First-principles data

Formula  Symmetry  System  Theory  Result
Li$_2$Mn$_2$N$_3$  #12  -  r2SCAN meta-GGA  TDDFT absorption depth at 30.4 nm 23.8 nm; TDDFT absorption depth at 58.4 nm 10.0 nm; TDDFT reflectance at 30.4 nm 0.53 %; TDDFT reflectance at 58.4 nm 10.0 %
boron oxide  #206  temperature: 300  Boltzmann equation in r2SCAN  average phonon linewidth-to-frequency ratio at room temperature from the Boltzmann transport equation with r2SCAN 24.40 %